rev-vdW-DF2 gives Rh(acac)(cod) adsorbed on Rh(111) precovered with 5.1 O per nm² (1.57 nm² cell, acac: acetylacetonate, cod: 1,5-cyclooctadiene) (remark: this method missed its lab check on clean surfaces) an adsorption energy E_ads (negative = bound) of -1.88 eV and a change in adsorption energy relative to the clean surface (positive = weaker binding) of 0.81 eV.

r2SCAN molecular dynamics gives one impact of a neutral 25 eV F atom on clean Cu(111) surface (incident along the normal, on a line that passes 0.71 Å from Cu at the top and 1.90 Å from Cu at the top, slab at 0 K, depths below the host's highest atom, negative above it) (remark: one trajectory, not a mean) a depth of the projectile at t = 23.3 fs of -0.53 Å, a depth of the projectile at t = 29.8 fs of -0.78 Å, a depth of the projectile at t = 41.6 fs of -1.54 Å, a depth of the projectile at t = 53.7 fs of -2.32 Å, a depth of the projectile at t = 66.5 fs of -3.00 Å and a depth of the projectile at t = 80 fs of -3.60 Å.

r2SCAN+rVV10//rev-vdW-DF2 gives the surface reaction C2H2_ads → CHC_ads + H_ads on C54-type TiSi2(131) terminated by both Si and Ti atoms (axis convention a < b < c) (remark: the same calculation in rev-vdW-DF2 missed its lab check) an ETS − EIS, with the adsorbed reactant as initial state of 1.48 eV and a transition-state level on the energy profile, with the gas-phase reactant as zero of -1.62 eV.

optB88-vdW on rev-vdW-DF2 geometries predicts that an ordered monolayer of the phosphonic acid C11H25O3P (R-PO(OH)2 → RPO3H* + H*, R = undecyl, H* on a surface anion) on clean wurtzite ZnO(10-10) (2.98 molecules per nm², 1 per cell) (remark: this kind of calculation missed its lab check; such changes were mostly too negative) has a surface-dipole contribution to the work function change on coating (vacuum-level step, no band bending) of -0.59 eV.

r²SCAN gives Be_i in divanadium nitride in P-31m a Be Bader charge of 0.38 e, a local magnetic moment on Be of 0 μB, a relaxation volume of 7.4 Å³, a shortest beryllium-vanadium distance of 2.09 Å and a shortest beryllium-nitrogen distance of 2.29 Å.

HSE06 predicts that substitutional technetium on the gallium site in GaN (charge +1, spin 1/2, about Cs symmetry, nucleus: Ga with 4 N at 1.94 to 1.98 Å, 3.26 Å from the atom with the most spin) has a ⁶⁹Ga quadrupolar coupling constant CQ of 11.2 MHz, a quadrupole asymmetry parameter of 0.16, a Voronoi spin population of the atom of 0.007 electrons, an atomic s spin population ρs (PAW sphere) of 0.003 electrons, a p contribution to the site's PAW-sphere spin magnetisation of 0.006 electrons and an atomic d spin population ρd (PAW sphere) of 0.001 electrons.

r²SCAN predicts that a Zn atom (bonded to 4 O; 3.90 Å from the defect) at an O vacancy holding one H (charge +1; as H on metal; the missing O was bonded to 1 Ga and 3 Zn; nearest metals Zn at 1.9 Å, Ga at 2.0 Å, Zn at 2.0 Å, Zn at 2.4 Å and Zn at 3.1 Å) in amorphous Ga-Zn mixed oxide with a molar Ga-to-Zn ratio of 1:5 (remark: such values missed their lab check; a learned potential made the glass) has a ⁶⁷Zn NMR quadrupolar coupling parameter C_Q of 21.3 MHz and a η (EFG) of 0.23.

r²SCAN predicts that a Ga atom (bonded to 4 O; 2.39 Å from the defect) at interstitial H (charge -1; as a hydroxyl; nearest metals Zn at 2.3 Å, Ga at 2.4 Å, Ga at 2.5 Å, Zn at 2.6 Å and Ga at 3.3 Å) in amorphous Ga-Zn mixed oxide with a molar Ga-to-Zn ratio of 2:1 (remark: not checked against measurements; a learned potential made the glass; it may ionize in a larger cell; metals trap two of the electrons; without the cell's charged background, about 0.2 eV higher per unit of positive charge; with the core hole its sign may differ) has an initial-state Ga 1s core-level binding energy shift relative to the Ga average in the defect-free film of -0.11 eV and an initial-state chemical shift of the Ga 1s XPS binding energy from the same atom's defect-free value of -0.04 eV.

rev-vdW-DF2 gives the band of the O-H stretch of OH bonded to Si (one mode per cell) at the reacting site after the step O-H* + HfCp2Cl2 → O-Hf(C5H5)2Cl* + HCl on (101) surface of α-cristobalite SiO2 with 4.9 Q³ silanols/nm² (1.6 nm² cell) (remark: such values missed their lab check in r2SCAN+rVV10; the product may have lower forms) a harmonic frequency ω of 3679 cm^-1.

r²SCAN predicts that In on Hf's site next to S on O's site in monoclinic HfO2 in P21/c (charge -1, on the O site with 3 Hf at 2.04 to 2.14 Å, atom: In with 5 O at 2.08 to 2.35 Å and 1 S at 2.32 Å, part of the defect) has a ground-state Bader charge of In of 1.86 e.

r²SCAN predicts that the cadmium selenide (100) surface in F-43m (18.4 Å slab, with a stepped cut in a cell of 6.13 × 6.13 Å, for the Se atom 0.14 Å below the outermost atom) (remark: may depend on the slab's thickness) has a q_Bader of -0.68 e and a shortest selenium-cadmium distance of 2.45 Å.

PBE0-D3(BJ)/SMD//B3LYP-D4 predicts that H2O2-mediated Zr–O bond scission in the ZrO2 model cluster Zr(OH)2F-OZr(OH)3 in water without cleavage of the etchant's O–O bond (3 further explicit waters, etchant at 1 mol/L, a path on which the metal first binds the new group) (remark: this method missed its lab check; the change with temperature is unreliable; the metal has fewer neighbors than in many solids, so may react far more easily than its film; the metal may hold too few waters; ωB97M-V's barriers on metals are below measured ones; forms with a further bridge, which can be much lower, were left out) has a log₁₀(k_TST/s⁻¹) per bond (80 °C, [etchant] = 1 M) of 5.7.

ωB97M-V/SMD//B3LYP-D4 gives the oxidation of the Si–Ge bond in the SiGe cluster model SiH2(OH)-GeH3 by ClO⁻ in water (3 further explicit waters, etchant at 1 mol/L, one-step oxidation) (remark: this method missed its lab check; only the oxidant's O transfer was searched, and its Cl transfer may be much faster; ωB97M-V's barriers for Ge and SiGe are far above those from measured etch rates) an overall free-energy barrier ΔG‡ (25 °C, largest climb from the reactants or any earlier minimum) of 33.8 kJ/mol, a log₁₀(k_TST/s⁻¹) per bond (25 °C, [etchant] = 1 M) of 6.9 and a decimal logarithm of the second-order Eyring rate coefficient per bond in dm³ mol⁻¹ s⁻¹ at 25 °C and infinite dilution of 6.9.

HISS predicts that the Hf_Al-H_i associate in alpha-alumina (net spin 0 μB at charge +2 and 1 μB at charge +1, in a metastable form at charge +1) (remark: one charge is never the lowest (negative U); the pair isn't bound at some charges; this method missed its lab check) has an ε(+1/+2) − Ev of 7.30 eV and an Ec − ε(+1/+2) of 2.15 eV.

r2SCAN on HSE06 geometries predicts that the Mg_Al-Mg_Al associate in wurtzite aluminum nitride in P63mc (charge 0, spin 1, about Cs symmetry, nucleus: Mg with 4 N at 1.99 to 2.19 Å, part of the defect, 2.19 Å from the atom with the most spin) (remark: the isotropic part lacks core polarization) has an A_iso(²⁵Mg) of 3.11 MHz and an anisotropic ²⁵Mg hyperfine coupling constant b (A∥ = a + 2b) of -0.85 MHz.

binary-encounter-Bethe (BEB) theory on G0W0 levels//ωB97X-D3(BJ) gives gaseous Ge(O)Me2 (name: dimethyloxogermanium) (remark: not checked against measurements) an electron collisional ionisation rate coefficient in a Maxwellian plasma with kT_e = 2 eV of 2.8e-16 m³/s, an electron collisional ionisation rate coefficient in a Maxwellian plasma with kT_e = 3 eV of 2.3e-15 m³/s, an electron collisional ionisation rate coefficient in a Maxwellian plasma with kT_e = 5 eV of 1.5e-14 m³/s and an electron collisional ionisation rate coefficient in a Maxwellian plasma with kT_e = 10 eV of 7.9e-14 m³/s.